Simulation summary

Compound  Method  Remark  Result
CH3C(CH)CH3 adsorbed on Ir(111)  rev-vdW-DF2  some starts fell apart, so it may be short-lived  shortest interfacial C–Ir bond, adsorbate C to surface Ir 2.09 Å; longest C–C bond in the adsorbed species 1.53 Å
HCO/IrAl(110) with mixed Al/Ir termination  rev-vdW-DF2  -  shortest interfacial C–Ir bond, adsorbate C to surface Ir 1.98 Å; shortest interfacial C–Al bond, adsorbate C to surface Al 2.50 Å; shortest interfacial O–Al bond, adsorbate O to surface Al 1.92 Å; C–H bond length in the adsorbate 1.11 Å; C–O bond length in the adsorbate 1.28 Å